1. Zn₃HgS₄ (space group P4̄3m): DFT-PBEsol ρ 5.273 g/cm3, mean nearest-neighbour distance 2.357 Å, a-axis lattice constant 5.488 Å, Zn–neighbour distance averaged over the 4 closest atoms 2.335 Å, Hg–neighbour distance averaged over the 4 closest atoms 2.512 Å
2. TaNb5W6 (space group Cm): DFT-PBE ρ 14.26 g/cm3, mean nearest-neighbour distance 2.762 Å, a-axis lattice constant 6.451 Å, unit-cell parameter b 9.186 Å, unit cell dimension c 7.058 Å, conventional unit cell angle β 103.2 deg
3. Ga₃NAs₂ (space group Cm): DFT-PBE ρ 5.395 g/cm3, mean nearest-neighbour distance 2.188 Å, a-axis lattice constant 14.10 Å, unit-cell parameter b 3.781 Å, unit cell dimension c 8.969 Å, conventional unit cell angle β 106.2 deg
4. Y2PS (space group P4/mmm): DFT-PBE ρ 4.562 g/cm3, mean nearest-neighbour distance 2.795 Å, S–neighbour distance averaged over the 6 closest atoms 2.799 Å, P–neighbour distance averaged over the 6 closest atoms 2.799 Å
5. Zn₇CdS₂Se₂Te₄ (space group Pm): DFT-PBEsol ρ 5.401 g/cm3, mean nearest-neighbour distance 2.483 Å, a-axis lattice constant 7.171 Å, unit-cell parameter b 4.142 Å, unit cell dimension c 13.70 Å, conventional unit cell angle β 100.1 deg
6. Sc4In2O9 (space group Cm): DFT-PBEsol ρ 5.374 g/cm3, mean nearest-neighbour distance 2.082 Å, a-axis lattice constant 13.52 Å, unit-cell parameter b 3.203 Å, unit cell dimension c 8.056 Å, conventional unit cell angle β 101.4 deg
7. BiSbP₂O₈ (space group Pm): DFT-PBEsol ρ 5.361 g/cm3, mean nearest-neighbour distance 1.641 Å, a-axis lattice constant 4.720 Å, unit-cell parameter b 6.997 Å, unit cell dimension c 4.921 Å, conventional unit cell angle β 97.19 deg
8. Si4GeC3 (space group P-43m): DFT-PBEsol ρ 3.639 g/cm3, mean nearest-neighbour distance 1.991 Å, a-axis lattice constant 4.654 Å, Ge–neighbour distance averaged over the 4 closest atoms 2.201 Å, C–neighbour distance averaged over the 4 closest atoms 1.961 Å
9. Pt₂CdIn₃Zn₂ (space group I4mm): DFT-PBEsol ρ 11.34 g/cm3, mean nearest-neighbour distance 2.783 Å, a-axis lattice constant 5.053 Å, unit cell dimension c 11.22 Å, Cd–neighbour distance averaged over the 10 closest atoms 2.864 Å, In–neighbour distance averaged over the 10 closest atoms 2.876 Å
10. Sb3GaSe3STe2 (space group Cm): r2SCAN+D3(BJ) ρ 5.762 g/cm3, mean nearest-neighbour distance 2.669 Å, a-axis lattice constant 19.09 Å, unit-cell parameter b 4.003 Å, unit cell dimension c 7.267 Å, conventional unit cell angle β 95.37 deg
11. In₅AlAsNSb₄ (space group Pm): DFT-r2SCAN ρ 5.588 g/cm3, mean nearest-neighbour distance 2.513 Å, a-axis lattice constant 7.564 Å, unit-cell parameter b 4.335 Å, unit cell dimension c 10.67 Å, conventional unit cell angle β 90.47 deg
12. Mg₃CdHgSSe₄ (space group Pm): DFT-PBEsol ρ 4.623 g/cm3, mean nearest-neighbour distance 2.549 Å, a-axis lattice constant 7.291 Å, unit-cell parameter b 4.226 Å, unit cell dimension c 17.27 Å, conventional unit cell angle β 97.91 deg
13. ScAlZnO4 (space group R3m): DFT-PBE ρ 4.287 g/cm3, mean nearest-neighbour distance 1.947 Å, Sc–neighbour distance averaged over the 6 closest atoms 2.141 Å
14. CsAg2Cl2Br (space group P21/m): DFT-PBEsol ρ 4.642 g/cm3, mean nearest-neighbour distance 2.723 Å, a-axis lattice constant 7.901 Å, unit-cell parameter b 5.753 Å, unit cell dimension c 8.278 Å, conventional unit cell angle β 108.2 deg
15. Hf2ZrTiO8 (space group I-4): DFT-PBEsol ρ 8.039 g/cm3, mean nearest-neighbour distance 1.972 Å, a-axis lattice constant 4.999 Å, unit cell dimension c 10.32 Å, Ti–neighbour distance averaged over the 4 closest atoms 1.854 Å
16. Cd₂Zn₂Se₃S (space group Fmm2): DFT-PBEsol ρ 5.333 g/cm3, mean nearest-neighbour distance 2.433 Å, a-axis lattice constant 8.129 Å, unit-cell parameter b 8.176 Å, unit cell dimension c 11.71 Å, S–neighbour distance averaged over the 4 closest atoms 2.436 Å